First-principles data

Q: What does DFT (PBEsol) give for the (110) facet of intermetallic Fe₄IrAl₅ (P4/mmm, tetragonal) (film thickness 8.2 Å)?
A: The surface energy is 2.29 J/m².

Q: What does PBEsol+D3(BJ) give for the (010) facet of potassium strontium zinc sulfide (K₂SrZn₂S₄) (C2/m, monoclinic) (film thickness 4.0 Å) (remark: doubtful: it includes the strain energy of another functional's geometry)?
A: The surface energy is 0.68 J/m².

Q: What does MS-B86bl give for the (010) facet of AgSbSe (Pnma, orthorhombic) (film thickness 6.4 Å) (remark: doubtful: it includes the strain energy of another functional's geometry)?
A: The surface energy is 0.15 J/m².

Task: estimate the DFT (r2SCAN) result for the (100) surface of GdCuOSe (P4/nmm) (5.8 Å film) (remark: doubtful: it includes the strain energy of another functional's geometry).
Answer: surface energy 1.01 J/m²

Task: estimate the r2SCAN+D4 result for the (001) facet of Rb₂SbF₅ (rubidium pentafluoroantimonate) (Cmcm, orthorhombic) (film thickness 6.8 Å) (remark: doubtful: it includes the strain energy of another functional's geometry).
Answer: surface energy 0.31 J/m²

Task: estimate the DFT (r2SCAN) result for the (100) facet of intermetallic YZrBi (P4/nmm, tetragonal) (film thickness 8.6 Å).
Answer: surface energy 1.26 J/m²

Task: estimate the EAM (force field) result for the (100) facet of intermetallic Ti₅Au₂Al (I4/mmm, tetragonal) (film thickness 4.0 Å).
Answer: surface energy 1.21 J/m²

Task: estimate the DFT (r2SCAN) result for the (110) facet of AmP (americium phosphide) (Fm-3m, cubic) (film thickness 10.0 Å).
Answer: surface energy 1.31 J/m²

Q: What does DFT (LDA) give for the (110) facet of intermetallic RhPt₃ (P4/mmm, tetragonal) (film thickness 3.9 Å) (remark: doubtful: it includes the strain energy of another functional's geometry)?
A: The surface energy is 2.73 J/m².

Task: estimate the r2SCAN+rVV10 result for the (101) facet of intermetallic Ta₂Ru₃Al (P4/mmm, tetragonal) (film thickness 11.8 Å).
Answer: surface energy 3.38 J/m²

Task: estimate the r2SCAN+D3(BJ) result for the (100) facet of intermetallic Ru₂PtAl₃ (Cmmm, orthorhombic) (film thickness 8.4 Å).
Answer: surface energy 2.85 J/m²

Q: What does r2SCAN+D3(BJ) give for the (11-20) facet of lanthanum zinc vanadium oxide (La₂ZnVO₆) (R-3, rhombohedral) (film thickness 11.1 Å) (remark: doubtful: it includes the strain energy of another functional's geometry)?
A: The surface energy is 1.32 J/m².

Task: estimate the DFT (PBEsol) result for the (100) surface of NbWMo4 (Cmm2) (9.5 Å film).
Answer: surface energy 3.62 J/m²

Task: estimate the hybrid DFT (HSE06) result for the (100) surface of TbOCl (P4/nmm) (3.9 Å film) (remark: doubtful: it includes the strain energy of another functional's geometry).
Answer: surface energy 0.06 J/m²

Measurements on SiC (phase not stated) find a mean surface energy of 2.8 J/m² (ceramic).
Q: What does r2SCAN+rVV10 give for the (010) surface of SiC (Amm2) (9.4 Å film)?
A: The surface energy is 2.76 J/m².

Task: estimate the DFT (PBEsol) result for the (100) surface of Cd4FeOSe4 (I-4) (18.1 Å film).
Answer: surface energy 0.60 J/m²

Q: What does DFT (LDA) give for the (100) surface of CdHg2Se2Te (Cmc21) (19.8 Å film) (remark: doubtful: it includes the strain energy of another functional's geometry)?
A: The surface energy is 0.25 J/m².

Task: estimate the hybrid DFT (HSE06) result for the (010) facet of Sr₂GeO₄ (strontium orthogermanate) (Fddd, orthorhombic) (film thickness 13.0 Å).
Answer: surface energy 0.97 J/m²

Task: estimate the SCAN+rVV10 result for the (10-10) facet of calcium iridium indium germanide (Ca₃IrIn₃Ge₂) (P-62m, hexagonal) (film thickness 19.0 Å) (remark: doubtful: it includes the strain energy of another functional's geometry).
Answer: surface energy 1.07 J/m²

Q: What does WC give for the (101) facet of intermetallic Ti₅AlPb₂ (I4/mcm, tetragonal) (film thickness 11.6 Å) (remark: doubtful: it includes the strain energy of another functional's geometry)?
A: The surface energy is 1.74 J/m².

Q: What does DFT (PBEsol) give for the (001) facet of GeO₄Sn (C2/m, monoclinic) (film thickness 14.8 Å)?
A: The surface energy is 0.56 J/m².

Q: What does DFT (PBEsol) give for the (100) facet of AgFPbSe (P4/nmm, tetragonal) (film thickness 12.3 Å)?
A: The surface energy is 0.45 J/m².

Task: estimate the hybrid DFT (HSE06) result for the (001) facet of intermetallic Ta₂NbMo₈ (C2/m, monoclinic) (film thickness 13.7 Å) (remark: doubtful: it includes the strain energy of another functional's geometry).
Answer: surface energy 3.57 J/m²

Q: What does DFT (PBEsol) give for the (0001) facet of titanium tin oxide (Ti₆Sn₂O) (P-3m1, trigonal) (film thickness 18.9 Å)?
A: The surface energy is 1.98 J/m².